Computed values

| Crystal | Space group | Theory | Result |
|---|---|---|---|
| GaCoSr$_{2}$O$_{5}$ | Cmc2$_{1}$ | r²SCAN+U | electrons per atom (filled shells, Co 3d) 6.9; band centre from the valence band top (filled shells, Co 3d) -4.27 eV; electrons per atom (filled shells, Ga 4s) 0.5; band centre from the valence band top (filled shells, Ga 4s) -5.54 eV; electrons per atom (filled shells, Ga 4p) 0.8; band centre from the valence band top (filled shells, Ga 4p) -3.48 eV |
| WSc$_{2}$Ba$_{3}$O$_{9}$ | P$\bar{3}$m1 | r2SCAN | electrons per atom (filled shells, O 2p) 5.1; band centre from the valence band top (filled shells, O 2p) -1.97 eV |
| RuAs$_{4}$ | P$\bar{1}$ | r2SCAN | electrons per atom (filled shells, Ru 4d) 7.4; band centre from the valence band top (filled shells, Ru 4d) -2.09 eV; electrons per atom (filled shells, As 4s) 1.6; band centre from the valence band top (filled shells, As 4s) -11.19 eV; electrons per atom (filled shells, As 4p) 3.3; band centre from the valence band top (filled shells, As 4p) -3.79 eV |
| skutterudite Pt$_{4}$UGe$_{12}$ | - | r2SCAN | electrons per atom (filled shells, U 6d) 2.4; band centre from the Fermi level (filled shells, U 6d) -3.30 eV; electrons per atom (filled shells, U 5f) 3.1; band centre from the Fermi level (filled shells, U 5f) -0.69 eV; electrons per atom (filled shells, Pt 5d) 8.9; band centre from the Fermi level (filled shells, Pt 5d) -3.96 eV |
| C$_{26}$H$_{20}$N$_{2}$O$_{8}$ | P$\bar{1}$ | r²SCAN+rVV10 | electrons per atom (filled shells, C 2p) 2.7; band centre from the valence band top (filled shells, C 2p) -4.54 eV; electrons per atom (filled shells, H 1s) 0.7; band centre from the valence band top (filled shells, H 1s) -5.69 eV; electrons per atom (filled shells, O 2p) 4.7; band centre from the valence band top (filled shells, O 2p) -3.44 eV |
| Rh$_{3}$RuSc$_{4}$ | I4/mmm | r2SCAN | electrons per atom (filled shells, Sc 3d) 1.8; band centre from the Fermi level (filled shells, Sc 3d) -2.30 eV; electrons per atom (filled shells, Ru 4d) 7.6; band centre from the Fermi level (filled shells, Ru 4d) -1.88 eV; electrons per atom (filled shells, Rh 4d) 8.4; band centre from the Fermi level (filled shells, Rh 4d) -2.64 eV |
| Ga$_{2}$FeLa | Cmcm | r2SCAN | electrons per atom (filled shells, Ga 4s) 1.2; band centre from the Fermi level (filled shells, Ga 4s) -6.37 eV; electrons per atom (filled shells, Ga 4p) 2.2; band centre from the Fermi level (filled shells, Ga 4p) -2.53 eV |
| Co$_{3}$V$_{4}$Nb$_{2}$C$_{3}$ | C2/c | r2SCAN | electrons per atom (filled shells, C 2p) 3.3; band centre from the Fermi level (filled shells, C 2p) -4.63 eV |
| MgSe$_{2}$O$_{7}$ | P$\bar{1}$ | r2SCAN | electrons per atom (filled shells, Se 4p) 1.4; band centre from the valence band top (filled shells, Se 4p) -5.25 eV; electrons per atom (filled shells, O 2p) 4.9; band centre from the valence band top (filled shells, O 2p) -2.14 eV |
| HfGeBr$_{6}$ | C2/m | r²SCAN+rVV10 | electrons per atom (filled shells, Hf 5d) 2.5; electrons per atom (filled shells, Ge 4s) 2.0; band centre from the valence band top (filled shells, Ge 4s) -6.34 eV; electrons per atom (filled shells, Ge 4p) 1.6; electrons per atom (filled shells, Br 4p) 5.3; band centre from the valence band top (filled shells, Br 4p) -2.34 eV |
| Ti4InGa5 | P4/m | r2SCAN | electrons per atom (filled shells, Ti 3d) 3.0; band centre from the Fermi level (filled shells, Ti 3d) -1.49 eV; electrons per atom (filled shells, In 5s) 1.0; band centre from the Fermi level (filled shells, In 5s) -6.55 eV; electrons per atom (filled shells, In 5p) 2.3; band centre from the Fermi level (filled shells, In 5p) -3.41 eV |
| LaYAs2 | P4/mmm | r²SCAN+rVV10 | electrons per atom (filled shells, La 5d) 2.0; electrons per atom (filled shells, La 4f) 0.2; band centre from the Fermi level (filled shells, La 4f) -1.37 eV; electrons per atom (filled shells, Y 4d) 1.8; electrons per atom (filled shells, As 4s) 1.5; band centre from the Fermi level (filled shells, As 4s) -9.90 eV |